Simulation summary

Mo2Ni (I4/mcm) / HSE / C33 442.7 GPa / C44 115.8 GPa / Poisson's ratio (Voigt–Reuss–Hill average) 0.316 / longitudinal sound velocity vl (polycrystalline) 6.339 km/s / polycrystalline shear wave velocity 3.285 km/s / θD from the mean sound velocity 456.5 K
Cd2ZnSeTeS (Cc) / GGA-PBEsol / hole effective mass mh* harmonically averaged over directions 0.239 m_e / modulus of rigidity (Hill average) 18.60 GPa / polycrystalline Young's modulus (Hill) 50.11 GPa / maximum phonon frequency at Γ (simulation cell) 296.1 cm⁻¹ / excess enthalpy over a mechanical mixture of Cmc21 Cd2ZnSeTe2 and Cmc21 Cd2ZnSeS2 7.397 meV atom⁻¹ / Poisson's ratio (Voigt–Reuss–Hill average) 0.347
CuZnHgBSe4 (I-4) / HSE / computed electronic band gap 1.29 eV
Al3InP4 (Cm) / HSE (remark: doubtful: it includes the strain energy of another functional's geometry) / excess enthalpy over a mechanical mixture of P63mc InP and P63mc AlP 16.50 meV atom⁻¹